First-principles data

Task: estimate the r²SCAN+rVV10 result for Y₄MgTe₅ (I4/m).
Answer: states at the Fermi level per eV per atom of its element (Y 4d) 0.94, states at the Fermi level per eV per atom of its element (Te 5s) 0.008 and states at the Fermi level per eV per atom of its element (Te 5p) 0.072

Q: What does r²SCAN+U give for Na₂UO₃ (C2/m)?
A: The hole mass (at 2° from a) is 13 m_e.

Q: What does r²SCAN give for Ti₆TaAl₅ (Cmmm)?
A: The states at the Fermi level per eV per atom of its element (Ti 3d) is 1.27, the states at the Fermi level per eV per atom of its element (Ta 5d) is 0.45 and the states at the Fermi level per eV per atom of its element (Al 3p) is 0.12.

Q: What does r²SCAN give for Cu2CoSnSe4 (I-42m)?
A: The mean Bader basin volume (Cu) is 15.1 Å³, the mean Bader basin volume (Co) is 14.6 Å³, the mean Bader basin volume (Sn) is 21.9 Å³ and the mean Bader basin volume (Se) is 28.6 Å³.

Q: What does r²SCAN give for LaRhIrGe₂ (P4/nmm)?
A: The permittivity at 633 nm (ε1) is -1.9 and the permittivity at 633 nm (ε2) is 14.

Task: estimate the r²SCAN+rVV10 result for K₄CoP₂S₈ (P1̄).
Answer: nearest neighbours (P–S) 2.01 Å, nearest neighbours (Co–S) 2.23 Å and nearest neighbours (K–S) 3.09 Å

Q: What does HSE give for GaCr₂VO₆ (R3)?
A: The theoretical least direct gap is 3.11 eV.

Q: What does r²SCAN+rVV10 give for C₆H₈Cl₂N₄O₈ (P2₁/c)?
A: The hole mass (along a) is 3.2 m_e.

Task: estimate the r²SCAN result for SrAc2HfO6 (R3).
Answer: volume 16.4 Å³ per atom

Task: estimate the r²SCAN result for Ni2Pt3Ga3 (P63/mcm).
Answer: plasma frequency 3.82 eV, rms Fermi velocity 4.46 ×10⁵ m/s, resistivity times mean free path 16.0 ×10⁻¹⁶ Ω m², lowest plasma frequency 3.53 eV, highest plasma frequency 4.34 eV and resistivity times mean free path along best axis 12.9 ×10⁻¹⁶ Ω m²

Q: What does r²SCAN give for Hf4CrZn3 (P4/mmm)?
A: The mean Bader charge (Hf) is 1.04 e, the mean Bader charge (Cr) is -0.91 e and the mean Bader charge (Zn) is -1.09 e.

Task: estimate the r²SCAN+U result for Cs₂TlCrF₆ (Fm3̄m).
Answer: mean Bader charge (Cs) 0.92 e, mean Bader charge (Tl) 0.89 e, mean Bader charge (Cr) 2.04 e and mean Bader charge (F) -0.79 e